Simulation summary

## SiCl₂ on W(110)
optB88-vdW//rev-vdW-DF2 results
remark: the same calculation in rev-vdW-DF2 missed its lab check; some starts fell apart, so it may be short-lived
adsorption energy E_ads (negative = bound): -2.96 eV
formation energy w.r.t. HCl(g) + SiH₄(g) + H₂(g): -3.21 eV

## the reaction AlFI3* → AlFI2* + I* on Al-terminated γ-TiAl(110)
harmonic transition-state theory on optB88-vdW//rev-vdW-DF2 results
remark: the same calculation in rev-vdW-DF2 missed its lab check on barriers
decadic logarithm of the forward rate coefficient in s⁻¹ at 200 °C: 7.1
decadic logarithm of the forward rate coefficient in s⁻¹ at 300 °C: 8.0
decadic logarithm of the forward rate coefficient in s⁻¹ at 400 °C: 8.7
log10 k_b (s⁻¹ per site, unit coverages) at 300 °C: 3.2

## a regular In-O bond near the interface of amorphous Al2O3 on amorphous InGaZnO4, 2.0 Å into the amorphous InGaZnO4 from interface 1, total charge 0, reaction: In-O + H2O → In-OH + H-O
HISS results
remark: one path at one site in one model; the bonds that change differ from those named; not checked against measurements
energy of the reaction-path starting point relative to the neutral site and H₂O at infinite separation: 0.05 eV
relative energy of the transition state (zero: separated neutral site and H₂O gas molecule): 0.33 eV
final-state energy relative to the isolated neutral site and gas-phase H₂O: -0.15 eV

## interfacial Co in the Cu(111)/TaN(111) coincidence cell (rocksalt TaN terminated by Ta), one solute per 0.72 nm² of interface, lattice-matched at 13:9 surface cells with a 13.9° twist, mismatch strain of -2.3% and -2.3% taken up by TaN
r²SCAN results
remark: this method missed its lab check; an idealized interface, with no sites tried inside the TaN; the partner has distorted; the conductor would break within itself first
Rice-Wang change in cleavage work per impurity atom (negative when embrittling), impurity left on the Cu side of the cleaved interface: 0.29 eV
Δ(2γ_int), solute on the Cu fracture surface: 0.06 J/m^2

## gas-phase dissociative ionization e⁻ + InCpMe → InMe + Cp⁺ + 2 e⁻
ωB97M-V//ωB97X-D3(BJ) results
remark: not checked against measurements
E_th (thermochemical, 0 K): 9.47 eV

## N_O defect in melt-quenched amorphous InGaZnO₄ (quench rate: 270 K/ps), charge +1, as N bonded to an O, with O bonded to Ga at 1.91 Å, In at 2.19 Å, and N bonded to Ga at 1.90 Å, In at 2.20 Å, In at 2.26 Å
r²SCAN results
remark: a learned potential made the glass
O–N distance: 1.560 Å
highest harmonic vibrational frequency of the defect atoms (host fixed): 792 cm⁻¹
Bader charge q_Bader of that O: -0.95 e
Bader charge q_Bader of that N: -0.89 e

## WC (tungsten monocarbide) (#187), V_W migration, self-diffusion, chemical potentials bounded by the elemental phases or spontaneous vacancy formation, competing compounds not considered
optB86b-vdW on r2SCAN geometries results
remark: the same calculation in r2SCAN missed its lab check; diffusion in real samples may be far faster
E_a for diffusion, equilibrium c_v, W-rich: 10.50 eV
E_a for diffusion, equilibrium c_v, C-rich: 10.01 eV

## reaction of H₃O⁺(aq) with the SiCN model cluster Si(CH₃)(OH)₂-NHSiH₃ that hydrolyzes the Si–N bond, microsolvated by 3 extra waters, 1 mol/L etchant, associative route
LC-ωPBE-D3(BJ)/SMD//B3LYP-D4 results
remark: this method missed its lab check
G(reactant complex) − G(separated reactants) at 25 °C: 22.0 kJ mol⁻¹
free energy of the Si–O bond-forming transition state TS1 relative to the isolated reactants at 25 °C: 44.2 kJ mol⁻¹
relative Gibbs energy of the intermediate adduct (25 °C, separated reactants taken as zero): 28.5 kJ mol⁻¹
ΔG(TS2, Si–N cleavage + H transfer) vs. separated reactants at 25 °C: 41.4 kJ mol⁻¹
ΔG of the product complex vs. separated reactants (25 °C): -27.4 kJ mol⁻¹